First-principles data

| compound | case | functional | remark | result |
|---|---|---|---|---|
| alpha-cristobalite SiO2 (101) surface carrying 4.9 × 10¹⁴ single silanols/cm² | band of the antisymmetric N-H stretch of weakly hydrogen-bonded NH2 bonded to N (one mode per cell) at the reacting site after the step O-MoCl4* + N2H4 → O-MoCl3(NHNH2)* + HCl (earlier: MoCl5 binds at O-H and loses Cl as HCl), lateral cell size 1.6 nm² | rev-vdW-DF2 | the product may have lower forms | average length of the stretching bonds 1.022 Å |
| Si(110) with adsorbed H covering the rest of the surface | band of the Si-H stretch of SiH bonded to Ge and two Si (one mode per cell) beside the reacting site before the step SiH2Cl2(g) → SiH2Cl* + Cl* (at two bonded surface atoms (bare Ge and bare Ge)), lateral cell size 1.3 nm² | r²SCAN+rVV10 | - | average length of the stretching bonds 1.497 Å; Cartesian interatomic force constant along the bond 15.6 eV/Å² |